Calculated properties

Crystal	Case	Method	Remark	Result
rhombohedral LaAlO3 (10-14) covered by LaCrO3 (001)	-	r2SCAN+rVV10 with HSE06 band edges	-	valence offset (film less substrate) 0.86 eV; conduction offset (film less substrate) 0.03 eV
P-6m2 NbN(10-10) on R3c LiTaO3(11-20)	-	r2SCAN+rVV10 with HSE06 band edges	this method failed a lab check: a barrier's change between two metals on one substrate	electron barrier 2.12 eV; hole barrier 3.12 eV
Rh (111) deposited on ZrO2 (001) (baddeleyite type)	-	r2SCAN+rVV10	this method failed a lab check: a work of adhesion's change between two substrates	work of separation 1.58 J/m²; work of adhesion (at most twice the metal's surface energy) 1.58 J/m²; contact angle 114 degrees
monolayer MoxW1−xTe2 (x = 0.75) stacked on monolayer PtTe2	-	r2SCAN+rVV10 with HSE06 band edges	this method failed a lab check: barrier for holes	hole barrier from the lower sheet into the upper 0.510 eV
Ca5Sb3/Si (110) Schottky contact	-	r²SCAN	-	interface energy 0.58 J/m²
Ni2Ga3/InP (110) Schottky contact	-	r2SCAN with HSE06 band edges	this method failed its lab check	electron barrier 0.39 eV; hole barrier 0.95 eV
amorphous Al2Sr2O5–SiGe interface	-	r2SCAN with hybrid band edges	a learned potential made the glass; this method failed its lab check	electron barrier 2.245 eV; hole barrier 3.019 eV
P_Si at the TiSi(010)/Si(110) interface	1.59×10¹⁴ per cm²	r²SCAN	an idealized interface; this method failed its lab check	electron barrier 0.27 eV; hole barrier 0.51 eV
InxAl1−xSb (x = 0.1875)/AlxGa1−xSb (x = 0.9375), pseudomorphic on GaSb(001)	-	HSE06 + SOC	-	electron barrier from the first layer into the second 0.006 eV; hole barrier from the first layer into the second 0.110 eV; computed first layer's gap 1.307 eV; computed second layer's gap 1.423 eV
rhombohedral MoS2 (0001) covered by PbZrO3 (100)	-	r2SCAN+rVV10 with HSE06 band edges	-	valence offset (film less substrate) 0.23 eV; conduction offset (film less substrate) 2.35 eV
Re(0001) on LaAlO3(11−20) (rhombohedral perovskite structure)	-	r2SCAN+rVV10	-	spacing 1.78 Å
PtSn2/SiGe (110) Schottky contact	-	r2SCAN with HSE06 band edges	this method failed its lab check	electron barrier 0.79 eV; hole barrier 0.24 eV
NbSe2/ML MoSSe (Se side down) contact	-	r2SCAN+rVV10 with HSE06 band edges	this method failed a lab check: a barrier's change between two contacts, against spectra	electron barrier 1.734 eV; hole barrier 0.213 eV
TiN/Ge (001) Schottky contact	-	r²SCAN	-	interface energy 1.83 J/m²
Ba(110) on ScB2(10−11) (aluminium diboride structure)	-	r2SCAN+rVV10	-	work of separation 1.59 J/m²; work of adhesion (at most twice the metal's surface energy) 0.80 J/m²; contact angle 0 degrees; spacing 2.60 Å
largely disordered Zr3Ir on top of amorphous Al2O3, interfacial oxygen 7 nm⁻²	-	r2SCAN with HSE06 band edges	a learned potential made the glass; doubtful	hole barrier 5.026 eV
WGe2/ZnO (000-1) Schottky contact	-	r2SCAN with HSE06 band edges	this method failed its lab check	electron barrier -0.40 eV; hole barrier 2.90 eV
WC/GaN (000-1) Schottky contact	-	r2SCAN with HSE06 band edges	this method failed its lab check	electron barrier 0.16 eV; hole barrier 2.99 eV
GaAs1−xPx (x = 0.0625)/Ge, pseudomorphic on Ge(110)	-	HSE06 + SOC	this method failed a lab check: barrier for electrons	electron barrier from the first layer into the second -0.030 eV
NbIr/β-Ga2O3 (100) Schottky contact	-	r2SCAN with HSE06 band edges	this method failed its lab check	electron barrier 0.24 eV; hole barrier 3.95 eV
CuAu (101) deposited on ZrO2 (111) (baddeleyite type)	-	r2SCAN+rVV10	this method failed a lab check: a work of adhesion's change between two substrates	work of separation 0.84 J/m²; work of adhesion (at most twice the metal's surface energy) 0.84 J/m²; contact angle 114 degrees
Pt(111) on ZrSiO4(100) (zircon structure)	-	r2SCAN+rVV10	this method failed a lab check: a work of adhesion's change between two substrates	work of separation 0.91 J/m²; work of adhesion (at most twice the metal's surface energy) 0.91 J/m²; contact angle 125 degrees
In0.1875Al0.4375Ga0.375P/InxGa1−xP (x = 0.125), pseudomorphic on GaP(001)	-	HSE06 + SOC	-	electron barrier from the first layer into the second 0.253 eV; hole barrier from the first layer into the second -0.226 eV; computed first layer's gap 2.079 eV; computed second layer's gap 2.106 eV
amorphous Ta0.8Hf0.2O2.4–4H-SiC interface	-	r²SCAN	a learned potential made the glass	insulator density 7.209 g/cm³; insulator's optical permittivity 3.856
In0.125Al0.875As0.5625Sb0.4375/In0.3125Al0.6875As0.5625Sb0.4375, pseudomorphic on InP(001)	-	HSE06 + SOC	-	electron barrier from the first layer into the second 0.012 eV; hole barrier from the first layer into the second -0.185 eV; computed first layer's gap 1.556 eV; computed second layer's gap 1.384 eV
FePt (100) deposited on CaCN2 (01-12)	-	r2SCAN+rVV10	-	shortest distance across 2.06 Å; interface dipole 1.09 eV
HfRh3/SiGe (110) Schottky contact	-	r2SCAN with HSE06 band edges	this method failed its lab check	electron barrier 0.72 eV; hole barrier 0.31 eV
Fm-3m TaN(100) on Im-3m Ra(110)	-	r2SCAN+rVV10	-	work of separation 0.99 J/m²; shortest distance across 2.87 Å; contact potential 0.64 eV
ZrIr3 (111) on a SiC2N4 (111) substrate	-	r2SCAN+rVV10 with HSE06 band edges	this method failed a lab check: a barrier's change between two metals on one substrate	electron barrier 2.73 eV; hole barrier 2.84 eV
HfSi/Si (001) Schottky contact, with interfacial Bi	-	r2SCAN with HSE06 band edges	this method failed its lab check	electron barrier 0.38 eV; hole barrier 0.74 eV
P63/mcm Zr5Ge3(10-11) on P63/mmc Dy(0001)	-	r2SCAN+rVV10	-	work of separation 2.73 J/m²; shortest distance across 2.86 Å; contact potential 0.17 eV
Fm-3m K2Se(110) on Pbam Bi2Al4O9(001)	-	r2SCAN+rVV10 with HSE06 band edges	-	valence offset (film less substrate) 1.06 eV; conduction offset (film less substrate) 0.17 eV